DFT results

We ran GW (G₀W₀@LDA) on gamma-CuBr (#216) (+3% biaxial strain in the (001) plane) and found that its calculated energy gap is 1.33 eV. In experiments on unstrained CuBr (γ, F-43m), the band gap is 2.91 eV (298 K, direct).
When Al4InN5 (R-3m) is calculated with MACE-MPA-0 (machine-learned potential), the incompressibility is 225 GPa.
When 2H-WSe2 (P63/mmc) (-1.2% uniaxial strain along [0001]) is calculated with GFN1-xTB (tight binding), the calculated smallest direct gap is 1.940 eV. Experimentally, unstrained WSe2 (2H, P63/mmc) has a smallest direct gap of 1.78 eV (single crystal, 117 K, A exciton series limit, n = 2 to 5, thickness above 200 nm, exciton absorption series).
We ran GGA-PBE on ordered In₀.₈Al₀.₂P₀.₆As₀.₄ (#160) and found that its E_f is -0.28 eV per atom.